Simulation summary

rutile GeO2 [P42/mnm], Mn on Ge's site, charge -1, spin 2, about D2h symmetry, nucleus: Ge with 6 O at 1.87 to 1.93 Å, 3.41 Å from the atom with the most spin, mean of 4 alike / hybrid DFT (HSE06) / e²qQ/h of ⁷³Ge 13.6 MHz / EFG asymmetry (V_xx − V_yy)/V_zz 0.11 / Voronoi spin population of the atom 0.002 electrons / local s-channel spin population (PAW-sphere projection) 0.001 electrons / l = 1 component of the spin population in the atom's PAW sphere 0.001 electrons
wurtzite gallium nitride, pair made of F at an interstitial site and Ga-site Ge (F_i–Ge_Ga), charge +1, spin 1/2, about C1 symmetry, nucleus: Ge with 4 N at 1.89 to 1.91 Å, part of the defect, 4.11 Å from the atom with the most spin / PBEsol on HSE06 geometries (remark: this charge is never the stable one) / e²qQ/h of ⁷³Ge -11.3 MHz / Voronoi spin population of the atom 0.000 electrons
wurtzite aluminum nitride, pair made of Al-site Ge and Al-site Ca (Ge_Al–Ca_Al), charge +1, spin 1/2, about C1 symmetry, nucleus: Ge with 4 N at 1.81 to 1.88 Å, part of the defect, 5.25 Å from the atom with the most spin / hybrid DFT (HSE06) / e²qQ/h of ⁷³Ge 19.1 MHz / EFG asymmetry (V_xx − V_yy)/V_zz 0.52 / Voronoi spin population of the atom 0.000 electrons
monoclinic gallium oxide, pair made of Ga-site Ge and Ga-site Be (Ge_Ga–Be_Ga), charge +1, spin 1/2, on the Ga site with 4 O at a mean 1.84 Å and the Ga site with 4 O at a mean 1.84 Å, about C1 symmetry, nucleus: Ge with 4 O at 1.76 to 1.78 Å, part of the defect, 3.35 Å from the atom with the most spin / DD-PBE0 on HSE06 geometries / e²qQ/h of ⁷³Ge -27.8 MHz / Voronoi spin population of the atom 0.000 electrons
C [Fd-3m], Be on C's site next to Ge on C's site, charge -1, spin 1/2, about C3v symmetry, nucleus: Ge with 3 C at 1.80 Å and 1 Be at 1.88 Å, part of the defect and with the most spin / DD-PBE0 on HSE06 geometries / e²qQ/h of ⁷³Ge 8.18 MHz / Voronoi spin population of the atom 0.267 electrons
alpha-quartz SiO2 [P3221], Ge on Si's site next to Sn on Si's site, charge -1, spin 1/2, about C1 symmetry, nucleus: Ge with 4 O at 1.71 to 1.75 Å, part of the defect, 3.0 Å from the atom with the most spin / r2SCAN on HSE06 geometries (remark: a lower, rearranged state exists) / e²qQ/h of ⁷³Ge 37.2 MHz / Voronoi spin population of the atom 0.014 electrons